According to DFT-PBE, the lead aluminum niobium oxide Pb2AlNbO6 (space group P4/mmm) has a computed maximum gap around the Fermi energy of 0.908 eV and a computed energy separation between the highest filled and lowest empty states of 0.908 eV.
According to DFT-PBE, a freestanding sheet of nickel niobium sulfide NiNb2S5 (space group Cmcm) (1 ML) has a near-Fermi-level density of states (DOS, window half-width ≈ 0.2 eV) of 0.219 states/eV per atom.
At the WC level, Ag replacing Cu in fluorite-type Al2Cu (1 in every 8 substituted) (remark: doubtful: it includes the strain energy of another functional's geometry) shows a substitution energy of 0.48 eV.
According to DFT-PBEsol, a neutral Sb-on-Ga antisite (site 1 of 2) in ordered In0.2Ga0.4Al0.4Sb (space group Cm) (30-atom supercell, elemental reference states) (remark: doubtful) has an E_form of 1.59 eV.
According to DFT-r2SCAN, As replacing S in Ag3SBr (space group R3) (1 in every 7 substituted) has a unit cell dimension a of 6.781 angstrom, a unit-cell edge length c of 8.450 angstrom, a mean distance between the dopant and its 6 nearest neighbours of 2.578 angstrom and a change in average atomic volume of 0.312 %.
According to DFT-r2SCAN, the (100) surface of titanium tungsten oxide TiWO5 (space group Pmn21) (7.6 Å thick) has an E_vac − E_CBM of 4.72 eV.
According to SevenNet-0+D3(BJ) (machine-learned potential), BaSeS (space group Cc) has a bulk modulus B0 of 33 GPa.
At the DFT-PBE level, VN (space group P63/mmc) shows a computed electronic band gap of 0.00 eV. When VN (NaCl type, Fm-3m) is measured, the band gap is 0 eV (a metal, no gap).
According to DFT-PBEsol, the (110) surface of cesium potassium manganese hydride CsKMnH6 (space group F-43m) (6.0 Å thick) has a max. atomic spin moment ms of 2.947 μ_B.
At the DFT-PBEsol level, Ge2Si (space group Imma) shows a unit cell dimension a of 3.958 angstrom, a lattice constant b of 3.963 angstrom and a unit-cell edge length c of 16.77 angstrom.
At the PW91 level, rock-salt HfN (space group Fm-3m) shows a near-Fermi-level density of states (DOS, window half-width ≈ 0.2 eV) of 0.310 states/eV per atom and an avg. Fermi velocity vF of 10.72 10⁵ m/s.
According to PET-OMat-S (machine-learned potential), the Mn-Cu compound Mn4Cu (space group R-3m) has a ΔEf of 0.08 eV atom⁻¹.
According to DFT-HSE06, a (11-20)-oriented film of sodium chromium selenide NaCrSe2 (ca. 8 Å thick, in the ordered crystal's own setting, outermost Na sites occupied by Hg) has a max. atomic spin moment ms of 3.288 μ_B.
According to PET-OMat-S (machine-learned potential), a (001)-oriented rock-salt ScN surface (space group Fm-3m) (13.6 Å thick) has a surface energy γ of 1.17 J/m².
At the DFT-PBEsol level, Ta replacing Zr in ordered Hf0.2Zr0.4Ti0.4N (space group C2/m) (16.7% Ta-doped) shows a unit cell dimension a of 10.36 angstrom, a lattice constant b of 3.117 angstrom, a unit-cell edge length c of 7.618 angstrom, a mean distance between the dopant and its 6 nearest neighbours of 2.197 angstrom and a change in average atomic volume of -0.872 %.
At the PET-OMat-S (machine-learned potential) level, Sn replacing In in InGa2BP4 (space group P3m1) (1 in every 4 substituted) shows a substitution energy of 0.21 eV.